First-principles data

Formula  System  Method  Remark  kB T² d ln k/dT for the reaction from the adsorbed state at 250 °C [eV]  log10(A / s⁻¹) for the reaction from the adsorbed state at 250 °C  log10(k/s⁻¹) from the adsorbed state at 250 °C  log kb (base 10, backward reaction, s⁻¹) at 250 °C  log10 of the reaction probability per impingement at T = 250 °C
methyl-functionalized amorphous SiO2 (model of SiOCH) with 2.8 Si-CH3/nm² and 1.4 OH/nm²  reaction OH* + nPrCOOH → C4H7O2* + H2O (nPrCOOH = butanoic acid), 1.45 nm² slab cell, gas phase at 10 Pa  transition-state theory on r2SCAN+rVV10  this method missed its lab check on sticking probabilities; one patch of a glass that a learned potential made; the slab may have a lower form  0.74  12.1  5.0  8.7  -4.6